DFT results

Fe-Rh-Au compound Fe2RhAu, (100) film, about 8 Å thick ({110} on the underlying tetragonal axes), with Ag for the outermost Au / DFT-PBEsol / density of states within about 0.2 eV of the Fermi level 0.989 states/eV per atom / spin polarisation near the Fermi level -52.09 % / largest spin moment on one atom 3.022 μB
rubidium silver nickel fluoride Rb2AgNiF6 (Fm-3m) / DFT-HSE06 / density of states within about 0.2 eV of the Fermi level 0.131 states/eV per atom / spin polarisation near the Fermi level 100 % / largest spin moment on one atom 1.536 μB
Y4Ge2N (I4/mmm) / TM / density of states within about 0.2 eV of the Fermi level 0.738 states/eV per atom
Hf-Ir-Rh-Al compound Hf3Ir2RhAl3 (P-62m), (10-10)-oriented surface, 6.2 Å film / r2SCAN+rVV10 / density of states within about 0.2 eV of the Fermi level 0.823 states/eV per atom
InMo4GeC2 (P-6m2) / DFT-HSE06 / density of states within about 0.2 eV of the Fermi level 0.436 states/eV per atom
Ni-Mn-Ga compound Ni2MnGa (I4/mmm), (100)-oriented surface, 5.6 Å film / WC / density of states within about 0.2 eV of the Fermi level 0.654 states/eV per atom / spin polarisation near the Fermi level -33.78 % / largest spin moment on one atom 4.131 μB
NiCu2Sn4 (R-3m), (0001) surface, 8.8 Å film / DFT-r2SCAN / density of states within about 0.2 eV of the Fermi level 0.626 states/eV per atom
Y-Zn-Al compound Y2ZnAl (Fm-3m) / r2SCAN+D3(BJ)-ATM+SOC / density of states within about 0.2 eV of the Fermi level 0.547 states/eV per atom / mean Fermi velocity 4.208 10⁵ m/s
hafnium titanium niobium nitride Hf2TiNbN4 (I-4m2), (100)-oriented surface, 11.0 Å film / DFT-PBEsol / density of states within about 0.2 eV of the Fermi level 0.387 states/eV per atom
Pt (I4/mmm), (110)-oriented surface, 11.9 Å film / DFT-HSE06 / density of states within about 0.2 eV of the Fermi level 0.908 states/eV per atom
Ti-Mo-Ir compound Ti4MoIr5 (P4/mmm) / MS0 / density of states within about 0.2 eV of the Fermi level 0.722 states/eV per atom
Y-Pt-Pd-Sn compound Y3PtPd2Sn3 (P-62m), (10-10)-oriented surface, 19.3 Å film / HSEsol / density of states within about 0.2 eV of the Fermi level 0.382 states/eV per atom